Simulation summary

Calculations on TaBeB<sub>4</sub> in P6/mmm with GGA-PBE yield a density of 7.72 g/cm³, a decomposition energy ΔE<sub>d</sub> (compound minus competing phases) of 102 meV per atom, a crystal binding energy relative to isolated atoms of 6.38 eV/atom and a density of states at the Fermi energy of 0.26 per eV per atom.
Calculations on Al2CO in Pmc21 with HSE06+D3 yield a calculated direct band gap of 3.79 eV and a density of 3.16 g/cm³. As measured, Al2CO (wurtzite, P63mc) has a density of 3.09 g/cm³ (X-ray density).